Simulation summary

a-InGaO (In:Ga = 3:1), In atom (neighbours O at 2.10, 2.15, 2.16, 2.19, 2.36 and 2.36 Å; nearest metal In at 3.12 Å; 4.72 Å from the defect) at an O vacancy with one H 3.2 Å away (charge 0; as H on metal; the missing O was bonded to 4 In; the metals nearest to the vacant site are In at 1.9 Å, In at 2.0 Å, In at 2.4 Å, In at 3.8 Å and In at 3.8 Å) by LAK on r2SCAN geometries (remark: a learned potential made the glass; it may ionize in a larger cell; this form is never the stable one in HSE06) -> s contribution to the local spin moment in the PAW sphere 0.005 electrons, atomic p spin population (PAW sphere) 0.002 electrons, d contribution to the atomic spin moment inside the PAW sphere 0.001 electrons
V_O near the a-ZrO2/a-SiO2 interface, 5.7 Å into the amorphous ZrO2 from interface 2, at a site bonded to 3 Zr by HSE06 (remark: one site in one model; shallow levels aren't counted; a lower structure may be missing) -> thermodynamically stable charge state with EF at the valence band maximum of amorphous ZrO2 2 e, stable charge q with the Fermi energy at the amorphous ZrO2 conduction-band edge -2 e
a-GaZnO (Ga:Zn = 2:1), O atom (bonded to 3 Ga and 1 Zn; 2.88 Å from the defect) at interstitial H (charge +1; as a hydroxyl; nearest metals Ga at 2.4 Å, Ga at 2.4 Å, Ga at 2.6 Å, Ga at 2.9 Å and Ga at 2.9 Å) by r2SCAN (remark: not checked against measurements; a learned potential made the glass; includes a lasting rearrangement of the glass; without the cell's charged background, about 0.2 eV higher per unit of positive charge; with the core hole its sign may differ) -> initial-state chemical shift of the O 1s binding energy from its mean in the defect-free film -0.08 eV, initial-state O 1s core-level binding energy shift relative to the same atom in the defect-free structure 0.01 eV
iron interstitial (Fe_i) in the vicinity of the Si(001)–SiO2 interface (structural model 2), 1.5 Å into the Si from interface 1, bonded to 4 O at charge +2, bonded to 6 Si at charge -2, Fermi level at the VBM of Si, against bcc Fe by r2SCAN (remark: one site in one model; includes a wider rearrangement of the stack; the defect moves or rebonds away from this site; not checked against measurements) -> ΔEf, charge state 0 2.10 eV